Calculated properties

TASK run on Cu2MnSiSSe3 (space group Cm), on the lattice of Cu2CdSiSSe3 finished: computed band gap = 1.7 eV
HISS run on Ni7PtSn8 (space group P-3m1), -2.25% uniaxial strain along [1-100], other dimensions held finished: computed band gap = 0.0 eV